Simulation summary

monoclinic GaSe2Tl by r2SCAN+rVV10 -> m_e* at 17° from c 0.29 m₀, conduction-band effective mass 17° off the bc-plane normal 0.41 m₀, b-axis electron effective mass 0.42 m₀
Au12Pd3Zn (#123) by DFT-r2SCAN -> mean Pd Bader volume 15.4 Å3, mean Au Bader volume 17.6 Å3, mean Zn Bader volume 11.4 Å3
Ag2Br3CdI (#1) by r2SCAN+rVV10 -> m_e* 0.28 m₀
Cr2FeIrO8 (#65) by r2SCAN+U -> ⟨q_Bader⟩(Fe) 1.95 e, ⟨q_Bader⟩(Cr) 2.05 e, ⟨q_Bader⟩(Ir) 2.15 e, ⟨q_Bader⟩(O) -1.03 e
Sr2ZnAl3 (Pmm2) by DFT-r2SCAN -> CIELAB lightness 74, a* value 13, b* 7, CIELAB chroma C* 15
Al2Te4Zn (#111) by r2SCAN+rVV10 -> m_e* 0.46 m₀
ordered Zr0.5Ti0.5Ir (#123) by DFT-r2SCAN -> CIELAB lightness 80, a* value -2, b* 3, CIELAB chroma C* 3
InK3S6Y2 (#12) by r2SCAN+rVV10 -> formation enthalpy -1.83 eV/atom
AgLa2Rh2 (#127) by DFT-r2SCAN -> number of electrons in occupied 5d states per La atom 2.1, barycentre of the filled part of the La 5d band referenced to the Fermi energy -2.42 eV, number of electrons in occupied 4f states per La atom 0.2, barycentre of the filled part of the La 4f band referenced to the Fermi energy -1.93 eV, number of electrons in occupied 4d states per Rh atom 8.4, barycentre of the filled part of the Rh 4d band referenced to the Fermi energy -2.18 eV
Br3La6Si7 (#59) by DFT-r2SCAN -> G 34.7 GPa, elastic modulus 87.3 GPa, ν 0.26, D_calc 5.02 g/cm^3, incompressibility K 60.0 GPa, universal anisotropy index A^U 0.15
Ir3Pt3Zr10 (#189) by DFT-r2SCAN -> B_0 165 GPa
K4O5Pa (#2) by DFT-r2SCAN -> m_e* 19.00 m₀